{"formula": "rhombohedral RhPt2Al4(10-11) surface", "sg": "R-3m", "case": "10.8 Å slab", "xc": "hybrid DFT (HSE06)", "calculated electronic band gap [eV]": 0.00}
{"formula": "boron monoselenide (BSe)", "case": "neutral selenium-site vacancy in a sheet, calculated in a cell of 36 atoms", "xc": "DFT (r2SCAN)", "vertical height h between the lowest and highest atoms [Å]": 3.574, "mean outward displacement of first-shell atoms from the defect site [Å]": 0.103, "displacement d_max of the most displaced host atom [Å]": 0.103}
{"formula": "rhombohedral InAl4N2P3", "sg": "R3m", "case": "phosphorus-site arsenic (site 2 of 3), with 8.33% arsenic", "xc": "HISS", "calculated widest gap in the density of states around E_F [eV]": 0.908, "calculated energy separation between the highest filled and lowest empty states [eV]": 0.908}
{"formula": "rhombohedral Pt2CuIn4(10-11) surface", "sg": "R-3m", "case": "7.4 Å slab", "xc": "hybrid DFT (HSE06)", "calculated electronic band gap [eV]": 0.00}
{"formula": "orthorhombic V12RuGe3", "sg": "Pmmm", "case": "neutral vanadium on the germanium site (site 1 of 2), calculated in a cell of 32 atoms", "xc": "DFT-PBEsol", "D(E) averaged from about 0.4 eV below to about 0.4 eV above E_F [states/eV per atom]": 0.955}
{"formula": "rhombohedral Sr3Sc4O9", "sg": "R3", "case": "scandium-site tin (site 2 of 4), 1/8 substitution", "xc": "DFT-PBEsol", "remark": "doubtful", "ΔE_sub [eV]": 6.17}
{"formula": "K2Ag2TiS4", "sg": "C222", "case": "neutral O interstitial, 36-atom cell", "xc": "r2SCAN+rVV10", "calculated widest gap in the density of states around E_F [eV]": 1.803, "calculated energy separation between the highest filled and lowest empty states [eV]": 1.803}
{"formula": "La2AgAl7", "sg": "P-4m2", "xc": "BLYP", "D(E) averaged from about 0.4 eV below to about 0.4 eV above E_F [states/eV per atom]": 0.400}
{"formula": "tetragonal WMoRhAl5", "sg": "P4/mmm", "case": "aluminum-site cadmium (next to 6 Al, 2 Mo, 2 Rh and 2 W), 1/20 substitution", "xc": "hybrid DFT (HSE06)", "D(E) averaged from about 0.4 eV below to about 0.4 eV above E_F [states/eV per atom]": 0.531}
{"formula": "Au6AgSn5", "sg": "Pm", "case": "Mg substituting for Ag, 1 in 4", "xc": "hybrid DFT (HSE06)", "ΔE_sub [eV]": -1.18}
{"formula": "tetragonal Y2CdGe2", "sg": "P4/mbm", "xc": "HSEsol", "D(E) averaged from about 0.4 eV below to about 0.4 eV above E_F [states/eV per atom]": 0.237}
{"formula": "orthorhombic InCrS3", "sg": "Cmc2_1", "xc": "MS1", "remark": "doubtful: it includes the strain energy of another functional's geometry", "heat of formation [eV atom⁻¹]": -0.70}
{"formula": "CrPd14Ag", "sg": "P4/mmm", "case": "Ni substituting for Pd (site 1 of 5), 1 in 28", "xc": "DFT (r2SCAN)", "D(E) averaged from about 0.4 eV below to about 0.4 eV above E_F [states/eV per atom]": 1.218, "near-E_F spin polarization [%]": 19.72, "maximum site-projected spin moment [μB]": 3.428}
{"formula": "ScBiO3", "sg": "P-1", "case": "neutral O vacancy (next to 1 Bi and 1 Sc), 30-atom cell, from the pure elements", "xc": "DFT (r2SCAN)", "energy of formation [eV]": 3.66}
{"formula": "Mg4ZnGa", "sg": "P4/mmm", "case": "(110) surface, 6.9 Å film", "xc": "hybrid DFT (HSE06)", "remark": "doubtful: it includes the strain energy of another functional's geometry", "surface energy [J/m^2]": 0.71}
{"formula": "La6CSb2", "case": "(111)-oriented film, with a thickness of about 12 Å, orientation given in the ordered crystal's own axes", "xc": "hybrid DFT (HSE06)", "calculated electronic band gap [eV]": 0.00}